Calculated properties

When aqueous [Co(C2H3N3)2(H2O)4]²⁺ (octahedral, quartet, ligand bound by 2 ring N, protonated at ring N ×2; ligand, in any protonation state: 1,2,4-triazole) is calculated with B3LYP-D4/C-PCM with no outer waters, the d(O–H) of the most positively charged hydrogen is 0.971 Å, the ZPVE is 584.6 kJ/mol and the Co coordination number is 6.

We ran r2SCAN+rVV10 on a C atom (in C4H10AlO; bonded to 3 H and C; one of 2 alike) of reacted AlMe2(OiPr) (split into C4H10AlO (on Al and O) and CH3 (on Al)) on clean α-Al$_2$O$_3$(0001) (coverage = 0.73/nm2) (remark: other products may be lower) and found that its d(C–H) is 1.09 Å, its r(C-C) is 1.52 Å and its z coordinate relative to the highest non-hydrogen atom of the slab without adsorbate is 2.9 Å.

When P at the Σ5 (001) twist grain boundary in fcc Cu (substituting for Cu, 3.13 solute atoms per nm²) is calculated with r2SCAN meta-GGA (remark: the solute changed the boundary's structure), the minimum P-Cu distance is 2.29 Å, the q$_{Bader}$(P solute) is -0.59 e and the normal expansion relative to the clean grain boundary is -0.01 Å.

When a C atom (bonded to 3 H and C; one of 2 alike) of intact adsorbed acetone on bare Rh(111) (coverage 1.01 per nm²) is calculated with RPBE ΔSCF on r2SCAN+rVV10 geometries (remark: not checked against measurements), the core-level C 1s binding-energy shift (relative to C bonded to 3 H and C in gaseous acetone, after adding the adsorbate-free surface's work function) is -2.14 eV.

When H atom adsorbed on Mo(110) at an O precoverage of 9.1 nm⁻² (slab area 1.75 × 10⁻¹⁴ cm² per cell) is calculated with optB88-vdW//rev-vdW-DF2 (remark: the same calculation in rev-vdW-DF2 missed its lab check on clean surfaces; the clean surface's cell may differ in width), the change in adsorption energy relative to the clean surface (positive = weaker binding) is 0.17 eV.

We ran LC-ωPBE-D3(BJ)/SMD//B3LYP-D4 with no outer waters on the ligand exchange reaction [Cu(H$_2$O)$_6$]²⁺ + C$_2$H$_6$O$_2$ → [Cu(C$_2$H$_6$O$_2$)(H$_2$O)$_5$]²⁺ + H$_2$O in water (ligand, in any protonation state: ethylene glycol) (remark: the same calculation in ωB97M-V/SMD missed its lab check; the method's mean absolute error on like measurements is 8.8 log units) and found that its common logarithm of the equilibrium binding constant at 25 °C is 0.3.

When the product complex of the gas-phase abstraction RhCl(PF3)2 + SiH3 → Rh(PF3)2 + SiH3Cl (doublet) is calculated with ωB97X-D3(BJ), the Mayer bond order of the longer additional Rh-H bond between the two reactants is 0.22, the Hirshfeld charge of the first reactant fragment is -0.12 e and the total spin population on the atoms of the first reactant is 0.85.

When the reaction Si-H* + SiMe3(NMe2) → Si-SiMe3* + HNMe2 (SiMe3(NMe2) = (dimethylamino)trimethylsilane) on (101)-oriented α-cristobalite SiO$_2$ with surface Si–H species at an areal density of 4.9 nm⁻² (10 Pa gas pressure, 1.63 nm² cell) is calculated with transition-state theory on r2SCAN+rVV10 (remark: this method missed its lab check on sticking probabilities; with estimated vibrations), the base-10 logarithm of the Arrhenius A factor for reaction from the adsorbed precursor state in s⁻¹ at 250 °C is 10.1 and the log10 of the forward rate constant from the adsorbed state (s⁻¹) at 250 °C is -9.2.